Within DFT (r2SCAN), TiPa8S17 in #12 is found to have a nearest neighbours (Ti–S) of 2.39 Å and a nearest neighbours (Pa–S) of 2.73 Å.
Sr3CoNbO7 in I41cd was studied in r²SCAN+U, where its nearest neighbours (Co–O) equals 1.86 Å, its nearest neighbours (Nb–O) equals 1.89 Å and its nearest neighbours (Sr–O) equals 2.34 Å.
Within DFT (r2SCAN), Rh5V2Si in #55 is found to have a nearest neighbours (Rh–Si) of 2.43 Å and a nearest neighbours (V–Rh) of 2.56 Å.
CaNi3RhC in P6/mmm was studied in DFT (r2SCAN), where its nearest neighbours (Ni–C) equals 1.93 Å, its nearest neighbours (Ni–Rh) equals 2.61 Å, its nearest neighbours (Ca–Ni) equals 2.82 Å and its nearest neighbours (Ca–Rh) equals 2.91 Å.
Cu13Mg3 in #99 was studied in DFT (r2SCAN), where its nearest neighbours (Cu–Cu) equals 2.50 Å and its nearest neighbours (Mg–Cu) equals 2.60 Å.
Within DFT (r2SCAN), Rh15Y5B4 in #123 is found to have a nearest neighbours (Rh–B) of 2.01 Å, a nearest neighbours (Rh–Rh) of 2.76 Å and a nearest neighbours (Y–Rh) of 2.87 Å.
Within r²SCAN+rVV10, CrSc3K3Te8 in #166 is found to have a nearest neighbours (Cr–Te) of 2.81 Å, a nearest neighbours (Sc–Te) of 2.91 Å and a nearest neighbours (K–Te) of 3.45 Å.
Within DFT (r2SCAN), Mg6Cs7F19 in #12 is found to have a nearest neighbours (Mg–F) of 1.92 Å and a nearest neighbours (Cs–F) of 2.98 Å.
Within DFT (r2SCAN), Ta5V5Si6 in Amm2 is found to have a nearest neighbours (V–V) of 2.45 Å, a nearest neighbours (V–Si) of 2.49 Å and a nearest neighbours (Ta–Si) of 2.57 Å.
Si2C2H3Cl5 in #2 was studied in r²SCAN+rVV10, where its nearest neighbours (C–H) equals 1.10 Å, its nearest neighbours (Si–C) equals 1.86 Å and its nearest neighbours (Si–Cl) equals 2.02 Å.
Zn4CuRu in #12 was studied in DFT (r2SCAN), where its nearest neighbours (Zn–Zn) equals 2.39 Å and its nearest neighbours (Ru–Cu) equals 2.65 Å.
La8P3Te4Se in R-3m was studied in r²SCAN+rVV10, where its nearest neighbours (La–P) equals 2.97 Å, its nearest neighbours (La–Se) equals 3.05 Å and its nearest neighbours (La–Te) equals 3.22 Å.